Computed values

At the hybrid DFT (HSE06) level, Al on Si's site next to vanadium (V, which isn't a vacancy) on Si's site in 4H-SiC (P63mc) (4H polytype, charge -1, spin 1/2, on the hexagonal site of Si and the quasi-cubic site of Si, about Cs symmetry, nucleus: C with 2 Si at 1.84 Å, 1 V at 1.92 Å and 1 Al at 2.00 Å, 1.92 Å from the atom with the most spin) shows a ¹³C Fermi contact term a of -22.8 MHz, an axial component b of the carbon-13 hyperfine tensor (A∥ = a + 2b) of -2.13 MHz, a Voronoi spin population of the atom of -0.026 electrons, a s contribution to the site's PAW-sphere spin magnetisation of -0.004 electrons and a p contribution to the site's PAW-sphere spin magnetisation of -0.025 electrons. According to RPBE//rev-vdW-DF2, the reaction (CH3)2NNH2* → CH3N(CH2)NH2* + H* on Rh(111) precovered with 1.9 (EtCp) per nm² (1.57 nm² cell) (remark: any barrier to entering the layer is left out) has a transition-state energy relative to the gas-phase reactant of 1.07 eV. According to LAK + Landauer transport, Si-decorated Σ3 (112)[1-10] coherent twin boundary of bcc W (dopant on W site, 2.71 dopant atoms/nm²) (remark: the same calculation in r2SCAN missed its lab check on pure metals' clean boundaries; may not be converged) has a solute-induced increase in specific grain boundary resistance of 0.63 fΩ m², an ASR (area-specific resistance) of 1.74 fΩ m², a mean electron reflection probability of 56.0 % and an area-normalised Landauer conductance, G/A of 0.3220 ×10¹⁵ S/m². At the PBEsol ΔSCF on r2SCAN+rVV10 geometries level, a Cl atom (bonded to Ta; Cl-Ta 2.37 Å) of intact adsorbed TaCl5 on bare Al(111) (coverage 0.91 per nm²) (remark: not checked against measurements; a charge-transfer final state, so the main line may lie higher) shows a ΔE_B(Cl 2p3/2) + Φ(adsorbate-free surface), relative to the average over 5 Cl bonded to Ta in gaseous TaCl5 of -4.31 eV. According to DFT (r2SCAN), an H atom (neighbours Zn at 1.71 Å (which has 3 O), Zn at 1.73 Å (3 O), Zn at 2.23 Å (3 O); nearest O at 2.60 and 2.81 Å) at an O vacancy holding one H (charge +1; as H on metal; the missing O was bonded to 4 Zn; nearest metals Zn at 1.9 Å, Zn at 2.0 Å, Zn at 2.1 Å, Zn at 2.1 Å and Zn at 3.5 Å) in amorphous indium-zinc oxide (1:5 In:Zn) (remark: such values missed their lab check, which had only other elements; a learned potential made the glass) has a C_Q(²H) of 0.047 MHz and a η (EFG) of 0.50. At the r2SCAN ΔSCF on r2SCAN+rVV10 geometries level, an N atom (bonded to H and 2 Si, and to Al of the surface; donating an H bond to N) of intact adsorbed SiMe3(NHSiMe3) on bare AlN(10-10) surface (adsorbed at an areal density of 0.59/nm²) (remark: its lab check passed, but had no case like this; at best metastable, as a reacted form is lower) shows a N 1s binding energy (referenced to the vacuum level of the adsorbate-free surface, calibrated to one measured line) of 403.97 eV, a nitrogen 1s core-electron binding energy shift (ΔCEBE) from the same level in the substrate of 2.86 eV, a N 1s BE shift from the substrate line (initial-state part only) of 2.38 eV and a final-state relaxation term in BE(N 1s) − BE(substrate N 1s) of 0.48 eV. At the DFT (r2SCAN) level, polar orthorhombic (Pca21) ZrO2 with Ba on 6.25% of the cation sites and Ta on 12.5% of the cation sites (stress-free, one quasi-random Zr26Ta4Ba2O64 cell) (remark: not checked against measurements) shows a lattice constant a of 5.326 angstrom, a unit-cell parameter b of 5.112 angstrom and a cell length c of 5.121 angstrom. According to DFT (r2SCAN), the B_i-N_i defect pair in Ru (P6_3/mmc, #194) (96-site cell, pair separation 4.30 Å, no common host neighbours, B with 6 and N with 6 Ru neighbours) (remark: not checked against measurements; may not be converged with the cell's size; may not be converged with the k-mesh) has an E_bind (> 0 attractive, < 0 repulsive) of 0.029 eV.